Computed values

Ta5MoN6 [P-6], neutral Mo-on-Ta antisite (site 3 of 4), 36-atom cell, from the pure elements / DFT (r2SCAN) / formation energy: 2.46 eV
Ca3YHf2As6 [C2/m], neutral Hf vacancy, 36-atom cell, from the pure elements / hybrid DFT (HSE06) (remark: doubtful: it includes the strain energy of another functional's geometry) / formation energy: 7.24 eV
TaWN [P3m1], neutral Ta vacancy, 27-atom cell, from the pure elements / PET-MAD-S 1.6 (machine-learned potential) / formation energy: 1.35 eV
Ir2 Rh1 W1 [Amm2], neutral Rh-on-W antisite (site 2 of 2), relative to the pure elements, supercell of 32 atoms / DFT (r2SCAN) / formation energy: 1.67 eV
ordered YGa0.75Al0.25 [Pmm2], neutral Y-on-Ga antisite (site 3 of 3), relative to the pure elements, supercell of 32 atoms / PET-MAD-S 1.6 (machine-learned potential) / formation energy: 2.88 eV
Ge1 O8 Ti3 [P2], neutral missing O atom (site 3 of 4), relative to the pure elements, supercell of 24 atoms / hybrid DFT (HSE06) / formation energy: 4.07 eV
Ca3 Ga5 [P21/m], neutral missing Ca atom (next to 6 Ca and 9 Ga), gallium-rich, 32 atoms/cell / DFT-PBEsol / formation energy: 0.96 eV
Ti7WCu8 [Amm2], neutral Ti vacancy (site 2 of 5), 32-atom cell, from the pure elements / DFT (r2SCAN) / formation energy: 3.24 eV
P1 Ru1 Y1 [P-62m], neutral H in an interstitial position, relative to the pure elements, supercell of 27 atoms / PET-MAD-S 1.6 (machine-learned potential) / formation energy: 0.20 eV
RuFeP4 [P2/m], neutral Ru vacancy, 24-atom cell, from the pure elements / SCAN (remark: doubtful: it includes the strain energy of another functional's geometry) / formation energy: 4.40 eV
Ag2 Cd1 S2 Se2 Sn1 [C2], neutral missing Ag atom, relative to the pure elements, supercell of 32 atoms / DFT (r2SCAN) / formation energy: 0.97 eV
Al2 Cs2 O9 P2 [P-1], neutral missing O atom (site 4 of 5), relative to the pure elements, supercell of 45 atoms / hybrid DFT (HSE06) (remark: doubtful: it includes the strain energy of another functional's geometry) / formation energy: 4.33 eV
Ag6 Au8 Pt1 [R-3], neutral Ag-on-Au antisite (next to 6 Ag and 7 Au), relative to the pure elements, supercell of 30 atoms / DFT (r2SCAN) / formation energy: 0.04 eV
Pb2 Se1 Sn1 Te2 [P1], neutral missing Se atom (next to 4 Pb and 2 Sn), relative to the pure elements, supercell of 24 atoms / hybrid DFT (HSE06) (remark: doubtful: it includes the strain energy of another functional's geometry) / formation energy: 2.35 eV
Co1 Ni7 [Fm-3m], neutral missing Ni atom (next to 12 Ni), nickel-rich, 32 atoms/cell / GAM (remark: doubtful: it includes the strain energy of another functional's geometry) / formation energy: 1.97 eV
As1 Co1 Nb1 [Pnma], neutral missing Co atom, relative to the pure elements, supercell of 24 atoms / DFT (r2SCAN) / formation energy: -0.01 eV
Al1 C4 Ta1 Ti6 [P-6m2], neutral Ti-on-Ta antisite, relative to the pure elements, supercell of 48 atoms / hybrid DFT (HSE06) (remark: doubtful: it includes the strain energy of another functional's geometry) / formation energy: -0.11 eV
ordered MoS1.5Se0.5 [R3m], neutral missing Mo atom (site 1 of 4), relative to the pure elements, supercell of 36 atoms / rVV10 / formation energy: 5.50 eV
Pd5Cu4 [I4/mmm], neutral Cu-on-Pd antisite (next to 6 Cu and 6 Pd), 27-atom cell, Cu-rich / BEEF-vdW (remark: doubtful: it includes the strain energy of another functional's geometry) / formation energy: -0.43 eV
Au1 Ga1 Sn1 Zr1 [Pmmm], neutral missing Au atom, relative to the pure elements, supercell of 32 atoms / PET-OMAD-S (machine-learned potential) / formation energy: 1.03 eV
Ag1 Ir3 Sn4 Sr2 [P-4m2], neutral Ag-on-Sn antisite (site 1 of 3), relative to the pure elements, supercell of 30 atoms / hybrid DFT (HSE06) (remark: doubtful: it includes the strain energy of another functional's geometry) / formation energy: 1.61 eV
La2 Mg1 Pd2 [P4/mbm], neutral missing Mg atom, relative to the pure elements, supercell of 30 atoms / DFT-PBEsol / formation energy: 1.48 eV
Ag1 Cu7 [Cmmm], neutral Ag-on-Cu antisite (site 3 of 3), copper-rich, 32 atoms/cell / PET-OMat-S (machine-learned potential) / formation energy: -0.03 eV
Cu3 Sc1 Y2 [P4/mmm], neutral missing Y atom, relative to the pure elements, supercell of 24 atoms / hybrid DFT (HSE06) (remark: doubtful: it includes the strain energy of another functional's geometry) / formation energy: 2.28 eV
YCuSi [Pmmm], neutral B interstitial, 24-atom cell, from the pure elements / hybrid DFT (HSE06) (remark: doubtful: it includes the strain energy of another functional's geometry) / formation energy: 1.64 eV
K2 Sb1 Sc1 Te4 [P2/m], neutral Sb-on-Sc antisite, relative to the pure elements, supercell of 32 atoms / DFT (r2SCAN) / formation energy: 3.52 eV
Cr2 N1 Rh1 [P-6m2], neutral missing Rh atom, relative to the pure elements, supercell of 36 atoms / DFT-PBEsol / formation energy: 3.36 eV
P1 S1 Sb2 Sc4 [P2/m], neutral missing Sc atom (next to 2 P, 1 S and 3 Sb), relative to the pure elements, supercell of 32 atoms / DFT (r2SCAN) / formation energy: 3.35 eV
Cd1 Pb2 S1 Se2 [Imm2], neutral Cd self-interstitial, relative to the pure elements, supercell of 30 atoms / DFT (r2SCAN) / formation energy: 2.00 eV
Al7 Y3 Zn2 [R-3m], neutral Zn-on-Al antisite (6-fold site), relative to the pure elements, supercell of 48 atoms / DFT (LDA) (remark: doubtful: it includes the strain energy of another functional's geometry) / formation energy: 0.04 eV
Ge1 Sn1 Te3 [P-31m], neutral missing Sn atom, relative to the pure elements, supercell of 30 atoms / MS-PBEl (remark: doubtful: it includes the strain energy of another functional's geometry) / formation energy: 1.51 eV
ordered NaNbSe1.5S0.5 [P3m1], neutral H in an interstitial position, relative to the pure elements, supercell of 32 atoms / hybrid DFT (HSE06) (remark: doubtful: it includes the strain energy of another functional's geometry) / formation energy: 0.93 eV